Simulation summary

V$_6$Ni$_3$Pt (space group Amm2) by PBEsol → density of states within about 0.4 eV of the Fermi energy 0.954 states/eV per atom
TiCuSb (space group I4/mmm), neutral Cu vacancy, 30-atom cell by r2SCAN+SOC → density of states within about 0.4 eV of the Fermi energy 0.591 states/eV per atom
TiCu$_5$In$_2$ (space group P4/mmm), point defect $\mathrm{V_{Cu}}^{0}$ (8-fold site), 32 atoms per supercell by PBEsol → density of states within about 0.4 eV of the Fermi energy 0.440 states/eV per atom
Zr$_3$Ta$_4$C$_7$ (space group P$\bar{1}$), point defect $\mathrm{V_{C}}^{0}$ (site 1 of 4), 42 atoms per supercell by r²SCAN → density of states within about 0.4 eV of the Fermi energy 0.228 states/eV per atom
SrAu$_4$Sb (space group F$\bar{4}$3m), point defect $\mathrm{Sr_{Sb}}^{0}$, 24 atoms per supercell by LAK → density of states within about 0.4 eV of the Fermi energy 0.215 states/eV per atom
NbCo (space group P2/m) by r²SCAN → density of states within about 0.4 eV of the Fermi energy 1.068 states/eV per atom
Nb$_2$C (space group P$\bar{3}$m1), point defect $\mathrm{Na_{Nb}}$, sublattice concentration 1/18 by PBEsol → density of states within about 0.4 eV of the Fermi energy 0.536 states/eV per atom
B2 CoFe (space group Pm-3m), Sc substituting for Co, 12.5% Sc by HSE03 → density of states within about 0.4 eV of the Fermi energy 0.330 states/eV per atom, spin polarization near the Fermi level -23.54 %, net spin magnetization integrated over the cell 35.55 Bohr magnetons, maximum site-projected spin moment 3.214 Bohr magnetons
La$_2$ScRh$_4$Si$_3$ (space group C222) by r²SCAN → density of states within about 0.4 eV of the Fermi energy 0.557 states/eV per atom
Ba$_3$CaNi (space group R$\bar{3}$m), point defect $\mathrm{Zn_{Ni}}$, sublattice concentration 1/7 by HSE06 → density of states within about 0.4 eV of the Fermi energy 0.751 states/eV per atom
Zr$_4$MoC$_4$ (space group I4/m) by r²SCAN → density of states within about 0.4 eV of the Fermi energy 0.414 states/eV per atom
LaCuPdSb2 (space group Cmme), In substituting for Sb (4-fold site), 1 in 12 by PBEsol → density of states within about 0.4 eV of the Fermi energy 0.414 states/eV per atom